Simulation summary

According to DFT (LDA), monoclinic ordered Ta0.5Nb0.5Al3 [C2] has a density of states within about 0.4 eV of the Fermi energy of 0.166 states/eV per atom.
At the DFT-PBE level, cubic molybdenum gallium telluride (Mo4GaTe8) [F-43m] (biaxially strained by +2% in the (001) plane, cell otherwise fixed) (remark: doubtful: the average over energy may be far from the value at the Fermi level itself, and can even change the other way) shows a density of states within about 0.4 eV of the Fermi energy of 0.395 states/eV per atom and a near-EF spin polarization of -25.25 %.